Calculated properties

1. Y3CoGa3Sn2 (P-62m): DFT (r2SCAN) logarithmic derivative of the magnetic moment with respect to volume 4.31, bulk modulus of elasticity 70.6 GPa
2. orthorhombic B1 Co2 (Pnma): DFT (r2SCAN) logarithmic derivative of the magnetic moment with respect to volume 2.40, bulk modulus of elasticity 246 GPa
3. NaCeSe2 (R-3m): r2SCAN+rVV10 logarithmic derivative of the magnetic moment with respect to volume 0.07, bulk modulus of elasticity 37.7 GPa
4. orthorhombic In1 Mn1 Se5 Sn2 (Cmc2₁): r2SCAN+rVV10 logarithmic derivative of the magnetic moment with respect to volume 0.10, bulk modulus of elasticity 20.6 GPa
5. trigonal Mn8 Nb1 Ta3 (P3m1): DFT (r2SCAN) logarithmic derivative of the magnetic moment with respect to volume 1.96, bulk modulus of elasticity 117 GPa
6. hexagonal Ge1 Mn1 Ti1 (P6̄2m): DFT (r2SCAN) logarithmic derivative of the magnetic moment with respect to volume 1.17, bulk modulus of elasticity 114 GPa
7. Zr5NiZn4 (P4/mmm): DFT (r2SCAN) logarithmic derivative of the magnetic moment with respect to volume 2.87, bulk modulus of elasticity 117 GPa
8. monoclinic Al3 C3 Cr2 V4 (C2/c): DFT (r2SCAN) logarithmic derivative of the magnetic moment with respect to volume 3.48, bulk modulus of elasticity 164 GPa
9. VPt7 (I4/mmm): DFT (r2SCAN) logarithmic derivative of the magnetic moment with respect to volume 2.30, bulk modulus of elasticity 259 GPa
10. rhombohedral Mn3 S6 V1 (R3): DFT (r2SCAN) logarithmic derivative of the magnetic moment with respect to volume 0.47, bulk modulus of elasticity 89.9 GPa
11. monoclinic Eu2 Fe2 Li1 N3 (C2/c): DFT (r2SCAN) logarithmic derivative of the magnetic moment with respect to volume 0.28, bulk modulus of elasticity 85.2 GPa
12. rhombohedral Fe1 Mg2 O6 Pt1 (R3): r2SCAN+U logarithmic derivative of the magnetic moment with respect to volume 0.29, bulk modulus of elasticity 167 GPa